Simulation summary

r2SCAN+rVV10 predicts that the 2-cation-layer free-standing (0001) slab of hexagonal wurtzite AlN (P63mc) (2×2 supercell, 3 F⁻ adsorbed on the positive surface and as many H⁺ on the negative surface per 33 Å² cell) (remark: not checked against measurements) has a mean bond length of N bound to 3 cations (at the polarization's negative face) of 1.81 Å, a mean Bader charge of N bound to 3 cations (at the polarization's negative face) of -2.36 e, a mean bond length of NH bound to 3 cations (at the polarization's negative face) of 1.91 Å and a mean Bader charge of NH bound to 3 cations (at the polarization's negative face) of -1.63 e. B3LYP-D4/C-PCM gives the second transition state in the aqueous cleavage of the Si-N bond of Si(NH2)2F-NH2 (a cluster model of silicon nitride) by OH⁻ (3 further explicit waters, etchant at 1 mol/L, associative path; at this point: H transfer) a Si-N distance (bond to the leaving group) of 1.753 Å and a magnitude of the imaginary frequency of 1046 cm-1. PBEsol (partly with r2SCAN force constants) + T-matrix and Boltzmann transport predicts that a silicon-for-arsenic substitution (Si_As) in zincblende gallium arsenide (q = -1, defect density 1×10²⁰ cm⁻³, without phonon-carrier scattering) (remark: the same calculation in r2SCAN missed its lab check on dopants that give free carriers; the defect's scattering is probably a little low) has a lattice thermal conductivity at 300 K (with only the defect's force-constant change) of 33.7 W/(m K). transition-state theory on r2SCAN+rVV10 predicts that trimethylaluminium adsorbed on a full inhibitor layer of (dimethylamino)trimethylsilane (bound by SiMe3(NMe2) + H* → SiC3H9* + C2H7N; 2.7 per nm²) on amorphous Al₂O₃ film surface with an areal OH density of 7.2/nm² (simulation cell cross-section 1.11 nm²) (remark: not checked against measurements; one patch of a glass that a learned potential made; the slab has a lower form; with estimated vibrations) has a Arrhenius activation energy of molecular desorption (250 °C) of 0.87 eV, a log10 of the prefactor of molecular desorption in s⁻¹ (250 °C) of 19.6, a log10 of the rate constant of molecular desorption in s⁻¹ (150 °C) of 9.2, a log10 of the rate constant of molecular desorption in s⁻¹ (250 °C) of 11.2 and a log10 of the rate constant of molecular desorption in s⁻¹ (350 °C) of 12.5. RPBE//r2SCAN+rVV10 predicts that the reaction La(PMe3)2* + 3 Cl* → La vacancy + LaCl3(PMe3)2(g) at a top La atom (originally bonded to 8 Cl) on (101̄0)-oriented LaCl₃ surface (1.96 nm^2 surface supercell) (remark: not checked against measurements; a state may be metastable) has a desorption energy of the etch product of 0.19 eV. B2GP-PLYP-D3(BJ)//ωB97X-D3(BJ) predicts that the electron-induced heterolytic cleavage FeOCl₂ → FeCl₂⁺ + O⁻ in the gas phase (remark: not checked against measurements; spin-contaminated) has a thermochemical threshold energy at 0 K of 10.20 eV. LAK on r2SCAN geometries gives a Ga atom (neighbours O at 1.84, 1.89 and 1.89 Å; nearest metal Zn at 2.95 Å; 1.84 Å from the defect) with the most spin in its sphere at an O vacancy (charge +1; the missing O was bonded to 1 Ga and 2 Zn; nearest metals Ga at 1.8 Å, Zn at 2.1 Å, Zn at 2.1 Å, Zn at 3.2 Å and Zn at 3.5 Å) in InGaZnO₄ quenched into the amorphous state at 3 K ps⁻¹ (remark: a learned potential made the glass; this form is never the stable one in HSE06) a net s spin on the atom (in its PAW sphere) of 0.120 electrons, a net p spin on the atom (in its PAW sphere) of 0.118 electrons and a net d spin on the atom (in its PAW sphere) of -0.001 electrons. ωB97M-V//r2SCAN+rVV10 predicts that the reaction OH* + PhCOOH → C7H5O2* + H2O (PhCOOH = benzoic acid) on methylated amorphous SiO2 (a model of SiOCH), with 2.8 Si-CH3 and 1.4 OH per nm² (1.45 nm² cell) (remark: r2SCAN+rVV10 missed its lab check on barriers; one patch of a glass that a learned potential made; the slab may have a lower form) has an activation barrier (from the adsorbed state) of 1.02 eV and a transition-state energy (relative to the separated reactants) of 0.10 eV. LAK predicts that half-Heusler PtMgSb (DFT-r2SCAN optimised crystal structure) has a mean Fermi velocity of 9.40 ×10⁵ m/s. transition-state theory on rev-vdW-DF2//r2SCAN+rVV10 gives the reaction [CO2]H* + RuO4 → [CO2]ORuO2(OH)* at a full inhibitor layer of HCOOH (bound by HCOOH → CHO2* + ½ H2; 6.7 per nm²) on bare Cu(111) surface (surface cell area 1.48 nm², p = 10 Pa) (remark: not checked against measurements; with estimated vibrations) a Arrhenius activation energy of the reaction from the adsorbed state (250 °C) of 0.98 eV, a log10 of the rate constant of the reaction from the adsorbed state in s⁻¹ (250 °C) of 3.7, a log10 of the reverse rate constant in s⁻¹ (250 °C) of 1.2 and a log10 of the reaction probability per collision (250 °C) of -6.0. rev-vdW-DF2 predicts that the reaction Ru(cyclo[C(CHCH3)CHCHCHCH])(EtCp)* → Ru(EtCp)* + cyclo[C(CHCH3)CHCHCHCH]* on Al-terminated RuAl(100) (remark: this method missed its lab check; a bond is so stretched that an adsorbate may be little more than its pieces) has an activation barrier from the adsorbed reactant of 0.12 eV. rev-vdW-DF2 predicts that the dissociation of adsorbed CH₃CH into adsorbed CH₃ and CH on the Al-terminated Al₃Ti(110) surface (remark: this method missed its lab check) has an activation barrier from the adsorbed reactant of 1.35 eV. DFT-LDA predicts that wurtzite GaN with Lu on 33.3% of the cation sites ((0001) film at -1% biaxial strain, one quasi-random Ga32Lu16N48 cell) (remark: the same calculation in r2SCAN+rVV10 missed its lab check) has an optical permittivity perpendicular to c of 6.21 and an optical permittivity along c of 6.37. a collision-limit estimate on ωB97M(2)//PBE0-D3(BJ) gives the gas-phase reaction PMe2(NMe2) → PMe2 + NMe2 (remark: not checked against measurements) a log10 of an upper bound on the high-pressure rate constant in s⁻¹ (200 °C) of -13.5, a log10 of an upper bound on the high-pressure rate constant in s⁻¹ (300 °C) of -7.8 and a log10 of an upper bound on the high-pressure rate constant in s⁻¹ (400 °C) of -3.8. PBEsol on HSE06 geometries predicts that the vacancy–aluminum complex (Va_O–Al_Ti) in rutile (titanium dioxide) (charge 0, spin 1/2, about C1 symmetry, nucleus: Ti with 6 O at 1.86 to 2.04 Å, 2.8 Å from the atom with the most spin) has a net spin on the atom (in its Voronoi cell) of 0.175 electrons. HSE gives an N dangling bond (backed by two Si) near the interface of SiO2 on Si3N4 (model 2) (in the amorphous Si₃N₄, 5.1 Å away from interface 1) (remark: one site in one model; this method missed its lab check) an effective correlation energy U (charge 0) of 0.80 eV. HSE06 (relaxed in HSE06) gives interstitial F in amorphous In-Ga-Zn oxide (In:Ga:Zn = 4:1:1) (mean over sites, Fermi level at the conduction band minimum, against ½F2) (remark: a learned potential made the glass; not checked against measurements) a formation energy (charge -1) of -2.96 eV. PBEsol ΔSCF on r2SCAN+rVV10 geometries predicts that a surface Mo atom (bonded to 2 O and 10 Mo, and to I of the adsorbate; 1.1 Å below the adsorbate-free surface's top heavy atom) beside intact adsorbed EtI on Mo(110)-(2×1) with 0.5 ML of O in threefold hollow sites (adsorption density 0.89 nm⁻²) (remark: its lab check passed, but had no case like this) has a core-level Mo 3d5/2 binding energy (from the Fermi level, calibrated to one measured line) of 228.27 eV and a core-level Mo 3d5/2 binding-energy shift (relative to the substrate's own line) of 0.37 eV. GGA-PBEsol predicts that the band of the antisymmetric C-H stretch of CH3 bonded to C (2 modes per cell) at the reacting site after the step Si-H* + Si(nPr)(OMe)3 → Si-Si(nPr)(OMe)2* + MeOH on 2×1-reconstructed (100) face of silicon with one hydrogen atom chemisorbed on every dimer atom (supercell cross-section 1.2 nm²) (remark: the product may have lower forms) has a mean length of the stretching bonds of 1.104 Å. r2SCAN + Boltzmann transport with a constant relaxation time gives SrRh2P2 (I4/mmm) (r2SCAN structure) (remark: this method missed its lab check on Hall coefficients for a constant mean free path; the mean Hall coefficient's sign depends on the scattering that is assumed) an ordinary weak-field Hall coefficient at 295 K (negative if electron-like) (field along a) of 0.427 ×10⁻¹⁰ m³/C, an ordinary weak-field Hall coefficient at 295 K (negative if electron-like) (field along c) of 0.451 ×10⁻¹⁰ m³/C and an ordinary weak-field Hall coefficient at 295 K (negative if electron-like) (averaged over directions) of 0.435 ×10⁻¹⁰ m³/C. B2GP-PLYP-D3(BJ)//ωB97X-D3(BJ) predicts that gaseous SnH2I (name: dihydridoiodotin) (remark: not checked against measurements) has a vertical ionization energy of 8.23 eV, an adiabatic ionization energy of 7.50 eV and an adiabatic electron affinity of 2.65 eV. r²SCAN predicts that W→Ni substitution (W in place of Ni) at the Σ3 (111)[11̄0] symmetric tilt GB in CsCl-structure NiAl (most stable site, solute coverage of 1 atom per 0.57 nm²) has a shortest W-Al distance from the solute of 2.56 Å, a shortest W-Ni distance from the solute of 2.73 Å, a Bader charge of the W solute of -2.74 e, a Hirshfeld magnetic moment of the W solute of 0.00 μB and a Voronoi volume of the W solute of 12.7 Å³. r²SCAN predicts that a random fcc Ag0.5Au0.5 alloy has a mean Bader charge of Ag of 0.17 e and a mean Bader charge of Au of -0.17 e. transition-state theory on optB88-vdW//r2SCAN+rVV10 gives the reaction [C2H3O2]* + Hf(NO3)4 → NO3* + [C2H3O2]Hf(NO3)3* at a full inhibitor layer of acetic acid (bound by AcOH → C2H3O2* + ½ H2; 7.6 per nm²) on bare Ru(0001) surface (surface cell area 1.57 nm², p = 10 Pa) (remark: not checked against measurements; an inhibitor lifts off the surface, over an unknown barrier; an unconfirmed saddle; the adsorbed precursor is ionized, so this holds only at about one per cell; with estimated vibrations) a log10 of the rate constant of the reaction from the adsorbed state in s⁻¹ (250 °C) of 5.6. RPBE on r2SCAN+rVV10 geometries gives one Rh atom on free-standing monolayer graphene with three missing atoms forming a trivacancy (remark: the same calculation in r2SCAN+rVV10 missed its lab check) a binding energy (at its deepest site, against the free atom, positive if bound) of 6.33 eV and an energy relative to an adatom on the pristine sheet (at its deepest site) of -5.43 eV. GGA-PBEsol predicts that the band of the bend of H bonded to two Si (the lower in wavenumber of 2 such; one mode per cell) at the reacting site after the step Cl* + H* → HCl(g) (with both atoms from the first of two neighbouring top atoms that aren't dimerised (SiH-Cl and SiH-H); each site atom also has an outer H) on otherwise H-covered Ge(001)-2×1, with its top layer of Si (supercell cross-section 2.6 nm²) (remark: not checked against measurements; the product may have lower forms) has an infrared intensity (per cell, field normal to the surface) of 0.0 km/mol. ωB97M(2)//PBE0-D3(BJ) gives the gas-phase reaction Ti(NMe2)3(OMe) → Ti(NMe2)2(OMe) + NMe2 (remark: not checked against measurements) a bond dissociation enthalpy at 298 K of 331.0 kJ/mol. RPBE//rev-vdW-DF2 predicts that the dissociation of adsorbed CH₃C(CH₂)NCCH₂ into adsorbed CH₃C(CH₂)N and CH₂C on the Si-terminated NiSi₂(111) surface (remark: not checked against measurements) has a reaction energy (each species adsorbed separately) of 0.30 eV. RPBE//r2SCAN+rVV10 predicts that the etch step (*N)2(*NH)SiF + COF2(g) → (*N)2SiF2 + *NH(COF) (COF2 breaking the Si-N back bond (to *NH)) on beta-Si₃N₄ (0001) surface bearing 6.0 NH₂ and 6.0 NH per nm² (1.50 nm^2 surface supercell) (remark: not checked against measurements) has an adsorption energy before reaction (negative if bound) of 0.04 eV and a reaction energy (from the separated reactants to the product) of 2.89 eV. HSE gives SnPtCa (Pnma) (r²SCAN geometry, b < a < c setting) a mean Fermi velocity of 7.61 ×10⁵ m/s. harmonic transition-state theory on optB88-vdW//rev-vdW-DF2 gives the reaction Rh(cod)(Cp)* → Rh(cyclo[CCHCHCHCH])(cod)* + H* on Rh(211) (cod: 1,5-cyclooctadiene) (remark: the same calculation in rev-vdW-DF2 missed its lab check on barriers) a log10 of the forward rate constant in s⁻¹ (200 °C) of 8.1, a log10 of the forward rate constant in s⁻¹ (300 °C) of 9.1, a log10 of the forward rate constant in s⁻¹ (400 °C) of 9.7, a log10 of the backward rate constant in s⁻¹ (300 °C, per site at unit coverages) of -1.3 and a log10 of the reaction probability per collision from the gas (300 °C) of 0.0. PBE0-D3(BJ) predicts that the gas-phase reaction Sc(OEt)3 → ScH(OEt)2 + MeCHO (remark: not checked against measurements) has a reaction enthalpy at 298 K of 246.5 kJ/mol and a reaction entropy at 298 K and 1 bar of 148 J/(mol K).